Relaxed structures from a DFT study of Si on C's site at the Si core of the 90° Shockley partial in SiC (F-43m)

They can include metastable forms and reference structures, such as a clean host or a free molecule. Learned potentials proposed many of the starting structures, and made any amorphous part.

The defect in the dipole's cell (C287Si289, charge +2), relaxed in r2SCAN:
576
Lattice="15.0888 -15.1411 0.0158 16.9147 15.1411 -0.0209 0 0 12.3218" pbc="T T T"
C 8.453 -7.909 0.026
C 13.824 -7.881 0.007
C 19.139 -7.872 0.006
Si 15.608 -7.251 0.007
Si 20.908 -7.254 0.005
Si 10.244 -7.249 0.009
C 15.647 -5.361 0.009
C 20.928 -5.384 0.01
Si 22.7 -4.785 0.024
Si 6.595 -4.717 0.012
Si 12.099 -4.717 0.012
Si 17.436 -4.733 0.006
C 22.752 -2.902 0.025
C 27.839 -2.917 0.006
C 12.218 -2.82 0.029
C 17.543 -2.845 0.005
Si 2.816 -2.207 0.016
Si 14.05 -2.198 0.019
C 2.578 -0.31 0.011
C 14.287 -0.312 0.024
Si 16.097 0.325 0.003
C 16.279 2.211 0.005
C 27.268 2.154 0.003
C 11.069 2.343 -0.001
Si 18.084 2.841 -0.002
Si 12.828 2.902 0.003
C 18.153 4.731 0.002
C 23.551 4.673 0.029
C 12.865 4.764 0.009
Si 19.951 5.348 0.005
Si 25.357 5.312 0.008
Si 14.631 5.379 0.005
C 9.34 7.246 0
C 19.964 7.248 0.001
C 14.632 7.253 0.007
Si 11.104 7.857 0.021
Si 16.396 7.884 0
Si 21.754 7.874 0.003
C 11.078 9.716 0.048
C 16.353 9.77 -0.005
C 21.725 9.782 -0.008
Si 12.823 10.356 0.005
Si 18.112 10.401 -0.01
C 17.992 12.292 -0.011
C 6.511 -2.814 0.056
Si 10.905 0.502 0.138
Si 23.546 2.748 0.065
Si 24.521 -2.324 0.169
C 25.055 -0.502 0.604
Si 8.779 0.529 1.147
C 26.587 -0.495 1.314
C 13.051 -12.935 1.543
Si 14.807 -12.29 1.545
C 14.738 -10.404 1.546
C 20.036 -10.37 1.536
Si 16.501 -9.764 1.545
C 11.134 -7.889 1.549
C 16.492 -7.882 1.546
C 21.779 -7.888 1.545
Si 12.932 -7.256 1.55
Si 18.262 -7.248 1.545
C 18.295 -5.37 1.546
C 7.551 -5.311 1.545
Si 20.069 -4.753 1.548
Si 9.364 -4.665 1.516
C 20.153 -2.871 1.542
C 3.804 -2.821 1.548
C 9.392 -2.712 1.473
Si 11.331 -2.16 1.542
Si 16.707 -2.205 1.546
C 22.172 -0.385 1.49
C 5.301 -0.288 1.548
C 16.939 -0.319 1.533
Si 18.767 0.31 1.502
Si 30.161 0.313 1.508
Si 3.416 0.353 1.524
C 3.265 2.235 1.523
C 13.64 2.222 1.548
C 18.962 2.198 1.531
C 8.457 2.332 1.46
Si 20.798 2.801 1.534
Si 4.985 2.916 1.489
Si 15.429 2.852 1.545
Si 10.208 2.966 1.519
C 15.493 4.736 1.545
C 20.847 4.706 1.543
C 26.248 4.655 1.54
C 10.221 4.804 1.542
Si 6.702 5.401 1.513
Si 11.993 5.39 1.547
Si 17.276 5.366 1.542
C 22.668 7.246 1.547
C 17.287 7.257 1.541
Si 13.747 7.875 1.548
Si 19.067 7.884 1.538
C 13.708 9.749 1.549
C 19.032 9.782 1.532
Si 15.455 10.394 1.535
Si 20.809 10.416 1.529
C 15.355 12.279 1.524
Si 17.085 12.928 1.522
C 16.878 14.822 1.514
Si 11.131 -9.809 1.551
Si 23.547 -7.29 1.553
Si 7.548 -7.25 1.557
C 12.972 -5.353 1.554
C 23.54 -5.446 1.561
Si 25.289 -4.836 1.626
Si 14.779 -4.73 1.551
C 14.891 -2.837 1.558
Si 21.926 -2.273 1.555
Si 26.959 -2.33 1.553
Si 5.593 -2.19 1.573
C 11.705 -0.294 1.612
Si 13.489 0.336 1.575
Si 26.27 2.719 1.551
Si 22.656 5.32 1.566
C 11.987 7.246 1.559
C 25.259 -2.996 1.715
C 24.386 2.102 1.656
Si 23.92 0.229 1.869
Si 8.536 -2.132 3.04
C 29.271 -0.337 3.006
C 8.864 -0.24 2.954
Si 21.344 0.266 3.02
Si 27.395 0.261 2.96
Si 7.614 2.933 3.009
C 15.719 -12.923 3.082
Si 17.459 -12.273 3.081
C 12.052 -10.424 3.086
C 17.396 -10.397 3.083
Si 13.832 -9.781 3.085
Si 19.147 -9.753 3.08
C 8.446 -7.893 3.094
C 13.826 -7.887 3.086
C 19.134 -7.888 3.084
Si 15.609 -7.254 3.086
Si 20.896 -7.272 3.084
Si 10.238 -7.238 3.084
C 15.651 -5.366 3.087
C 20.904 -5.418 3.088
C 10.258 -5.301 3.074
Si 22.669 -4.844 3.094
Si 6.646 -4.672 3.085
Si 12.085 -4.709 3.09
Si 17.437 -4.735 3.086
C 22.675 -3.021 3.091
C 27.838 -2.905 3.101
C 12.166 -2.805 3.102
C 17.544 -2.849 3.083
C 6.63 -2.703 3.075
Si 2.854 -2.206 3.078
Si 14.034 -2.194 3.096
Si 19.333 -2.224 3.08
C 2.629 -0.305 3.073
C 14.289 -0.307 3.115
C 19.55 -0.337 3.059
Si 0.807 0.328 3.063
Si 16.11 0.325 3.088
Si 10.859 0.397 3.104
Si 5.815 0.51 3.067
C 16.285 2.212 3.081
C 21.661 2.154 3.097
C 27.245 2.158 3.062
C 5.86 2.312 3.057
C 11.005 2.261 3.07
Si 18.091 2.84 3.075
Si 29.029 2.818 3.056
Si 12.802 2.87 3.082
C 12.845 4.742 3.088
C 18.159 4.733 3.079
C 23.548 4.676 3.127
C 7.585 4.779 3.057
Si 25.355 5.316 3.084
Si 9.347 5.407 3.077
Si 14.623 5.368 3.085
Si 19.958 5.353 3.082
C 14.628 7.247 3.087
C 9.335 7.252 3.086
C 19.975 7.26 3.078
Si 11.107 7.851 3.104
Si 16.395 7.883 3.08
Si 21.769 7.892 3.082
C 11.086 9.699 3.131
C 16.356 9.771 3.075
C 21.756 9.82 3.07
Si 12.822 10.359 3.094
Si 18.117 10.404 3.07
C 18.016 12.298 3.058
Si 14.45 12.916 3.052
Si 23.535 2.751 3.185
Si 24.355 -2.348 3.267
C 23.844 -0.516 3.731
C 22.306 -0.504 4.405
C 26.73 -0.383 4.545
Si 8.402 0.533 4.532
C 13.039 -12.938 4.616
Si 14.803 -12.295 4.62
C 14.735 -10.407 4.625
C 20.039 -10.367 4.622
Si 11.15 -9.786 4.626
Si 16.5 -9.767 4.624
C 11.144 -7.876 4.62
C 16.49 -7.885 4.626
C 21.78 -7.881 4.624
Si 7.547 -7.251 4.633
Si 12.938 -7.251 4.624
Si 18.259 -7.252 4.624
Si 23.548 -7.277 4.642
C 12.977 -5.353 4.621
C 18.29 -5.376 4.627
C 23.543 -5.428 4.647
C 7.551 -5.314 4.627
Si 20.063 -4.766 4.626
Si 9.363 -4.676 4.625
Si 14.782 -4.73 4.625
C 20.138 -2.895 4.623
C 3.81 -2.819 4.611
C 14.898 -2.841 4.622
C 9.39 -2.727 4.624
Si 21.908 -2.33 4.613
Si 26.953 -2.273 4.631
Si 5.598 -2.189 4.579
Si 16.71 -2.205 4.621
C 5.302 -0.28 4.61
C 16.941 -0.319 4.621
Si 18.748 0.314 4.604
Si 30.142 0.311 4.562
Si 3.423 0.362 4.61
Si 13.45 0.351 4.647
C 3.271 2.24 4.607
C 13.636 2.229 4.625
C 18.951 2.203 4.618
C 8.454 2.327 4.593
Si 20.779 2.816 4.621
Si 26.34 2.799 4.633
Si 4.991 2.921 4.628
Si 10.232 2.944 4.62
Si 15.432 2.852 4.62
C 15.494 4.738 4.624
C 20.84 4.717 4.626
C 26.284 4.7 4.616
C 10.218 4.786 4.619
Si 22.649 5.332 4.648
Si 6.704 5.407 4.601
Si 11.995 5.385 4.633
Si 17.279 5.366 4.62
C 11.987 7.242 4.641
C 17.289 7.257 4.62
C 22.665 7.253 4.628
Si 13.749 7.872 4.628
Si 19.07 7.884 4.619
C 13.712 9.743 4.627
C 19.036 9.784 4.61
Si 15.456 10.397 4.613
Si 20.813 10.416 4.609
C 15.356 12.286 4.595
Si 17.089 12.931 4.59
C 16.882 14.825 4.571
Si 25.299 -4.824 4.685
C 25.274 -2.975 4.74
Si 11.297 -2.162 4.651
C 11.549 -0.262 4.688
C 24.558 2.137 4.739
Si 24.986 0.256 4.953
Si 21.515 0.257 6.049
C 10.279 -5.331 6.148
C 6.521 -2.813 6.098
C 12.224 -2.819 6.146
Si 2.834 -2.204 6.142
Si 8.331 -2.163 6.124
C 7.819 -0.29 6.066
C 19.635 -0.34 6.104
C 29.358 -0.339 6.119
Si 0.805 0.331 6.138
Si 27.563 0.261 6.078
C 21.691 2.153 6.137
C 5.888 2.28 6.142
Si 29.041 2.829 6.149
Si 7.595 2.968 6.143
C 7.585 4.804 6.139
Si 18.119 10.406 6.149
C 18.005 12.301 6.126
Si 14.462 12.908 6.138
C 15.712 -12.922 6.157
Si 17.452 -12.27 6.165
C 12.055 -10.415 6.168
C 17.396 -10.391 6.161
Si 13.834 -9.776 6.167
Si 19.148 -9.739 6.163
C 8.452 -7.908 6.164
C 13.825 -7.881 6.167
C 19.14 -7.871 6.163
Si 10.245 -7.251 6.16
Si 15.608 -7.251 6.167
Si 20.907 -7.251 6.165
C 15.647 -5.361 6.168
C 20.928 -5.382 6.169
Si 22.7 -4.784 6.186
Si 6.599 -4.719 6.163
Si 12.101 -4.718 6.159
Si 17.436 -4.733 6.166
C 22.752 -2.902 6.186
C 27.84 -2.916 6.166
C 17.543 -2.845 6.164
Si 14.056 -2.197 6.157
Si 19.342 -2.221 6.155
C 2.639 -0.304 6.151
C 14.297 -0.309 6.161
Si 16.103 0.327 6.152
Si 6.056 0.409 6.176
C 16.282 2.214 6.16
C 27.269 2.154 6.162
C 11.085 2.364 6.166
Si 23.545 2.749 6.224
Si 18.086 2.843 6.157
Si 12.844 2.914 6.171
C 18.155 4.733 6.162
C 23.551 4.673 6.187
C 12.872 4.773 6.171
Si 19.952 5.35 6.165
Si 25.356 5.312 6.158
Si 9.351 5.407 6.161
Si 14.637 5.385 6.167
C 9.341 7.251 6.163
C 14.636 7.259 6.168
C 19.966 7.251 6.162
Si 11.106 7.861 6.184
Si 16.4 7.889 6.161
Si 21.755 7.876 6.166
C 11.08 9.718 6.21
C 16.358 9.775 6.154
C 21.729 9.785 6.153
Si 12.825 10.358 6.166
Si 24.521 -2.324 6.331
Si 10.941 0.524 6.302
C 25.055 -0.502 6.765
Si 8.839 0.532 7.391
Si 5.466 -2.091 7.537
C 26.588 -0.494 7.474
C 9.504 -2.732 7.589
C 8.463 2.333 7.648
C 13.053 -12.934 7.7
Si 14.809 -12.291 7.703
C 14.738 -10.403 7.705
C 20.032 -10.364 7.692
Si 11.131 -9.808 7.71
Si 16.502 -9.763 7.704
C 11.132 -7.888 7.707
C 16.492 -7.88 7.705
C 21.776 -7.878 7.704
Si 7.557 -7.275 7.7
Si 12.931 -7.253 7.708
Si 23.546 -7.285 7.717
Si 18.262 -7.248 7.705
C 7.571 -5.358 7.675
C 18.294 -5.369 7.706
C 23.541 -5.443 7.723
C 12.969 -5.348 7.709
Si 20.068 -4.752 7.709
Si 9.386 -4.679 7.673
Si 14.777 -4.727 7.709
C 20.15 -2.87 7.703
C 3.75 -2.822 7.676
C 14.887 -2.833 7.71
Si 21.925 -2.273 7.716
Si 26.961 -2.329 7.714
Si 11.395 -2.154 7.669
Si 16.705 -2.203 7.703
C 22.171 -0.384 7.651
C 11.774 -0.287 7.749
C 16.937 -0.317 7.689
C 5.268 -0.207 7.71
Si 13.523 0.34 7.72
Si 18.766 0.31 7.661
Si 30.17 0.314 7.66
Si 3.447 0.373 7.702
C 3.249 2.248 7.684
C 13.659 2.228 7.707
C 18.962 2.197 7.691
Si 26.269 2.72 7.71
Si 20.797 2.798 7.694
Si 4.975 2.913 7.684
Si 15.439 2.856 7.705
Si 10.22 2.97 7.703
C 15.499 4.74 7.706
C 20.846 4.702 7.703
C 26.246 4.658 7.696
C 10.225 4.808 7.707
Si 22.655 5.314 7.726
Si 6.695 5.414 7.68
Si 11.998 5.394 7.712
Si 17.278 5.367 7.703
C 22.667 7.237 7.707
C 11.99 7.25 7.72
C 17.287 7.258 7.701
Si 13.75 7.879 7.71
Si 19.066 7.883 7.7
C 13.711 9.752 7.709
C 19.032 9.782 7.693
Si 15.458 10.396 7.695
Si 20.809 10.415 7.69
C 15.363 12.282 7.679
Si 17.096 12.931 7.674
C 16.894 14.825 7.658
Si 25.29 -4.835 7.788
C 24.385 2.102 7.816
C 25.26 -2.994 7.876
Si 23.919 0.229 8.03
C 9.2 -0.206 9.087
Si 27.398 0.263 9.119
C 15.708 -12.922 9.242
Si 17.448 -12.268 9.245
C 12.051 -10.422 9.247
C 17.391 -10.392 9.244
Si 13.832 -9.779 9.245
Si 19.145 -9.752 9.242
C 13.824 -7.884 9.247
C 19.132 -7.885 9.245
Si 15.608 -7.252 9.246
Si 20.894 -7.268 9.245
Si 10.238 -7.242 9.246
C 15.647 -5.362 9.248
C 20.903 -5.415 9.249
C 10.264 -5.306 9.237
Si 17.434 -4.734 9.247
C 17.538 -2.847 9.245
Si 2.839 -2.191 9.239
Si 19.329 -2.224 9.241
Si 8.887 -2.025 9.19
C 2.61 -0.295 9.229
C 19.545 -0.337 9.221
C 29.278 -0.336 9.162
Si 0.807 0.328 9.219
Si 21.341 0.266 9.181
C 16.289 2.212 9.243
C 27.245 2.16 9.222
C 5.824 2.336 9.223
C 11.045 2.266 9.231
Si 18.091 2.837 9.237
Si 29.03 2.819 9.216
Si 12.815 2.876 9.245
Si 7.574 2.956 9.19
C 12.855 4.747 9.249
C 18.157 4.729 9.241
C 7.579 4.804 9.21
Si 19.953 5.343 9.243
Si 25.355 5.313 9.245
Si 9.343 5.409 9.242
Si 14.627 5.371 9.246
C 14.629 7.249 9.247
C 19.964 7.244 9.24
C 9.337 7.256 9.248
Si 16.395 7.883 9.242
Si 21.753 7.866 9.244
C 16.354 9.771 9.236
C 21.732 9.777 9.233
Si 18.115 10.404 9.231
C 18.009 12.297 9.218
Si 14.457 12.916 9.212
C 8.447 -7.901 9.255
Si 6.659 -4.849 9.254
Si 22.669 -4.843 9.256
Si 12.09 -4.704 9.251
C 22.675 -3.02 9.252
C 27.843 -2.903 9.261
C 12.184 -2.798 9.262
Si 6.723 -2.6 9.256
Si 14.042 -2.188 9.257
C 14.301 -0.303 9.278
Si 16.113 0.326 9.251
Si 10.938 0.393 9.272
C 21.659 2.152 9.258
Si 23.534 2.749 9.346
C 23.547 4.672 9.288
Si 11.107 7.853 9.266
C 11.088 9.701 9.292
Si 12.823 10.36 9.255
Si 24.355 -2.348 9.428
Si 5.991 0.47 9.353
C 23.843 -0.516 9.892
Si 8.106 0.503 10.403
C 22.305 -0.504 10.567
C 26.733 -0.382 10.705
Si 30.141 0.31 10.723
C 8.437 2.315 10.714
C 16.876 14.825 10.732
C 13.035 -12.938 10.779
Si 14.799 -12.295 10.782
C 14.733 -10.406 10.787
C 20.029 -10.363 10.789
Si 11.149 -9.785 10.789
Si 16.498 -9.766 10.785
C 11.142 -7.874 10.786
C 16.488 -7.883 10.788
C 21.777 -7.877 10.786
Si 7.556 -7.277 10.815
Si 18.259 -7.252 10.786
Si 23.546 -7.277 10.802
Si 12.936 -7.248 10.787
C 7.571 -5.365 10.824
C 18.289 -5.376 10.788
C 23.543 -5.427 10.808
C 12.974 -5.348 10.788
Si 20.062 -4.766 10.788
Si 25.299 -4.824 10.846
Si 9.38 -4.676 10.792
Si 14.78 -4.728 10.789
C 20.137 -2.894 10.785
C 3.732 -2.836 10.806
C 14.891 -2.837 10.794
C 9.487 -2.728 10.825
Si 21.907 -2.33 10.774
Si 26.955 -2.273 10.791
Si 11.349 -2.155 10.843
Si 16.705 -2.204 10.788
C 16.936 -0.318 10.79
Si 13.457 0.348 10.822
Si 18.744 0.314 10.768
Si 3.373 0.367 10.795
C 3.239 2.25 10.774
C 13.645 2.227 10.79
C 18.949 2.202 10.781
Si 20.777 2.813 10.784
Si 26.34 2.8 10.796
Si 4.97 2.915 10.768
Si 10.198 2.91 10.763
Si 15.433 2.851 10.784
C 15.494 4.736 10.786
C 20.839 4.712 10.788
C 26.282 4.703 10.782
C 10.215 4.77 10.775
Si 22.648 5.325 10.81
Si 6.696 5.41 10.758
Si 11.987 5.377 10.79
Si 17.276 5.363 10.782
C 11.985 7.238 10.802
C 22.664 7.242 10.791
C 17.285 7.252 10.781
Si 13.746 7.869 10.789
Si 19.064 7.877 10.779
C 13.711 9.741 10.788
C 19.026 9.774 10.771
Si 15.455 10.395 10.774
Si 20.802 10.408 10.773
C 15.357 12.284 10.759
Si 17.09 12.93 10.756
C 25.275 -2.975 10.9
C 11.604 -0.262 10.874
C 5.105 -0.222 10.854
C 24.559 2.137 10.901
Si 5.427 -2.079 10.96
Si 24.987 0.256 11.113
C 7.796 -0.28 12.12
Si 21.515 0.256 12.211
Si 27.563 0.261 12.24
C 15.703 -12.923 12.326
Si 17.444 -12.269 12.322
C 12.055 -10.415 12.33
C 17.393 -10.39 12.328
Si 13.834 -9.776 12.329
Si 19.145 -9.74 12.321
C 10.277 -5.326 12.324
Si 19.341 -2.222 12.317
Si 8.316 -2.136 12.26
C 19.635 -0.34 12.267
C 29.357 -0.34 12.282
Si 0.778 0.327 12.315
Si 6.028 0.395 12.304
C 21.691 2.153 12.3
C 5.878 2.274 12.299
Si 29.04 2.829 12.312
Si 7.591 2.952 12.256
C 7.581 4.797 12.292
Si 9.347 5.399 12.31
Si 14.46 12.907 12.301
